First-principles data

Within r²SCAN+rVV10, CdB3O3(OH)5·H2O (No. 2) is found to have a number of 4d electrons per cadmium atom in filled states of 10, an occupied Cd 4d band center relative to the valence band maximum of -5.58 eV, a number of 1s electrons per hydrogen atom in filled states of 0.4, an occupied H 1s band center relative to the valence band maximum of -6.50 eV, a number of 2p electrons per boron atom in filled states of 1.1 and an occupied B 2p band center relative to the valence band maximum of -5.18 eV. Within r²SCAN+U, graftonite-type Fe3P2O8 is found to have a formation enthalpy of -2.14 eV per atom. NiRh2Te4 (Fd-3m) was studied in r2SCAN meta-GGA, where its bulk elastic modulus equals 96 GPa. Within r2SCAN meta-GGA, Ru2MnTi (No. 225) is found to have a DOS at the Fermi level of 0.70 per eV per atom. Within r2SCAN meta-GGA, Mg5Sc4 (No. 139) is found to have a number of 3d electrons per scandium atom in filled states of 2.1 and an occupied Sc 3d band center relative to the Fermi level of -0.86 eV. Within r2SCAN meta-GGA, ZnAgAmP2 (No. 156) is found to have a L* value of 65, an a* coordinate in CIELAB color space of -4, a CIE 1976 b* coordinate of -2 and a C*_ab of 4. Within r2SCAN meta-GGA, Pd2CaP (No. 63) is found to have a spectral position of the reflectivity minimum of 400 nm and a reflectance at the local minimum of the reflection spectrum of 34 %. Within HSE06 hybrid DFT, Pd8P2Te (No. 12) is found to have a computed fundamental gap including spin–orbit effects of 0.00 eV. Within r2SCAN meta-GGA, IrPd2Pt (P4mm) is found to have a 450 nm reflectance of 73 %, a 550 nm reflectance of 77 %, a 633 nm reflectance of 78 % and a 650 nm reflectance of 79 %. Within r2SCAN meta-GGA, Mg6RhCu5 (Cmmm) is found to have a L* value of 88, an a* coordinate in CIELAB color space of 0.00, a CIE 1976 b* coordinate of 2 and a C*_ab of 2. Ga9Rh2Sr (No. 191) was studied in r2SCAN meta-GGA, where its absorption cross section per particle volume (C_abs/V) for a small sphere immersed in water, 400 to 700 nm equals 10 μm²/μm³ and its absorption cross section per particle volume (C_abs/V) for a small sphere immersed in water, 700 to 1350 nm equals 2.3 μm²/μm³. Within r2SCAN meta-GGA, Mo2Ti4C3As3 (No. 15) is found to have a number of 4s electrons per arsenic atom in filled states of 1.6, an occupied As 4s band center relative to the Fermi level of -11.63 eV, a number of 4p electrons per arsenic atom in filled states of 3.7 and an occupied As 4p band center relative to the Fermi level of -3.75 eV. Within r2SCAN meta-GGA, In9MgLa2 (No. 123) is found to have a partial DOS of La 5d states at E_F per eV and La atom of 0.57, a partial DOS of La 4f states at E_F per eV and La atom of 0.15, a partial DOS of In 5s states at E_F per eV and In atom of 0.11 and a partial DOS of In 5p states at E_F per eV and In atom of 0.34. Within r2SCAN meta-GGA, PtCuLa2O6 (No. 11) is found to have a splitting between the top valence band and the next same-spin band of 0.00 eV. Within r2SCAN meta-GGA, Hf2NiS4 (No. 227) is found to have an average volume per atom of 19.0 Å³ per atom. Cs2Ag2Ni(SCN)6·2H2O (No. 14) was studied in r²SCAN+rVV10 shifted to the HSE06 gap, where its refractive index at 589 nm for light polarized at 28° to a equals 1.72, its refractive index at 589 nm at 23° to the c axis equals 1.91 and its n (E ∥ b, λ = 589 nm) equals 2.02. In2Na2GeSe6 (No. 9) was studied in r²SCAN+rVV10, where its second-order elastic constant C11 equals 39.5 GPa, its second-order elastic constant C12 equals 22.7 GPa, its second-order elastic constant C13 equals 18.5 GPa, its second-order elastic constant C22 equals 25.6 GPa, its second-order elastic constant C23 equals 12.6 GPa and its second-order elastic constant C33 equals 39.9 GPa. AcCeCs2Se4 (No. 10) was studied in r²SCAN+rVV10, where its energy above the convex hull equals 6 meV/atom, its atomization energy per atom equals 4.63 eV per atom, its density equals 5.38 g/cm3 and its formation energy per atom including spin-orbit coupling equals -2.056 eV per atom. La5Ge2Te (No. 140) was studied in r2SCAN meta-GGA, where its J_s equals 0.13 T and its spin polarization at the Fermi level equals 17 %. Within r²SCAN+U, ZnCoGeO4 (P4122) is found to have a band-gap shift per unit pressure of 26.7 meV/GPa, a computed slope of E_g versus the natural logarithm of volume of -4.99 eV, a computed dE_g^dir/d ln V of -4.95 eV, a slope of ln(magnetic moment) vs. ln(volume) of 0.06 and a bulk modulus −V(∂P/∂V) of 187 GPa. Within r2SCAN meta-GGA, Ga3AuPd4Ba2 (No. 115) is found to have a number of 5p electrons per barium atom in filled states of 5.9, an occupied Ba 5p band center relative to the Fermi level of -13.40 eV, a number of 4d electrons per palladium atom in filled states of 9.4, an occupied Pd 4d band center relative to the Fermi level of -3.02 eV, a number of 5d electrons per gold atom in filled states of 9.7 and an occupied Au 5d band center relative to the Fermi level of -4.33 eV. Sn2CaSrP2 (No. 99) was studied in r²SCAN+rVV10, where its average Bader charge of Sr equals 1.43 e, its average Bader charge of Ca equals 1.48 e, its average Bader charge of Sn equals 0.09 e and its average Bader charge of P equals -1.54 e. Within r2SCAN meta-GGA, Ir4Co3Fe (No. 139) is found to have a Co–Ir nearest-neighbor distance of 2.58 angstrom and a Fe–Ir nearest-neighbor distance of 2.61 angstrom. Within r2SCAN meta-GGA, Zn2Ir2LaB (No. 123) is found to have a DOS at the Fermi level of 0.19 per eV per atom.